Calculated properties

Crystal; Symmetry; System; Functional; Result; measured
tetragonal BaSr2Mn3O9; P4/mmm; -; r2SCAN+U; density 6.10 g/cm³; -
Ga2SeS; P63mc; -; r2SCAN; "density 4.31 g/cm³; energy above competing phases 11 meV/atom; cohesive energy 3.51 eV/atom"; -
monoclinic PtPoO4; P2_1/c; -; r2SCAN+rVV10; "density 10.93 g/cm³; energy above competing phases 26 meV/atom; cohesive energy 4.22 eV/atom"; -
hexagonal La2Co2I; P6_3/mmc; -; r2SCAN; "density 6.54 g/cm³; energy above competing phases -45 meV/atom; cohesive energy 4.33 eV/atom; states at Fermi level 0.56 per eV per atom"; -
tetragonal SrFeO2F; P4/mmm; -; r2SCAN; "density 5.26 g/cm³; cohesive energy 5.23 eV/atom"; -
monoclinic Ta3As2O10F; C2; -; r2SCAN+rVV10; "density 6.52 g/cm³; energy above competing phases 55 meV/atom; cohesive energy 6.33 eV/atom"; -
tetragonal CaFePH; P4/nmm; -; r2SCAN; "density 3.61 g/cm³; energy above competing phases -26 meV/atom; cohesive energy 3.91 eV/atom; states at Fermi level 0.05 per eV per atom"; -
Li3Ni2TaO6; Fddd; -; r2SCAN+U; "density 6.22 g/cm³; energy above competing phases 19 meV/atom"; -
tetragonal potassium hypomanganate (K3MnO4); I-42m; -; r2SCAN+U; "density 2.68 g/cm³; energy above competing phases 67 meV/atom"; K3MnO4 (phase not stated): density 2.78 g/cm³
NaMg4Sb3; R-3m; no spin; r2SCAN+rVV10; "density 3.61 g/cm³; cohesive energy 2.64 eV/atom"; -
CeRh6Sb; Fm-3m; -; r2SCAN; "density 11.66 g/cm³; energy above competing phases -1 meV/atom; cohesive energy 5.36 eV/atom; states at Fermi level 0.59 per eV per atom"; -
Cs2CoO3; P-6m2; -; r2SCAN+U; "density 3.43 g/cm³; energy above competing phases 155 meV/atom"; -
triclinic Na2Ni3RuO8; P-1; -; r2SCAN+U; density 4.61 g/cm³; -
B20 CrGe; P213; -; PBE; "density 7.54 g/cm³; energy above competing phases 93 meV/atom; cohesive energy 3.91 eV/atom; states at Fermi level 0.81 per eV per atom"; -
rhombohedral Cs2IBr; R-3m; -; r2SCAN; "density 3.65 g/cm³; energy above competing phases 9 meV/atom; cohesive energy 2.88 eV/atom"; -
Li4In; I4/m; -; r2SCAN; "density 2.53 g/cm³; energy above competing phases 9 meV/atom; cohesive energy 1.99 eV/atom; states at Fermi level 0.32 per eV per atom"; -